Simulation summary

Crystal & Case & Method & Remark & Stable defect charge at E_F − E_V = 0, with E_V that of Si [e] & Stable charge state at the Si CBM [e] \\
\hline
N on O's site near the interface of SiO2 on Si(001) & d = 5.5 Å from interface 2 into a-SiO₂, local coordination 2 × Si & HSE06 & one site in one model; shallow levels aren't counted & 0.00 & -1 \\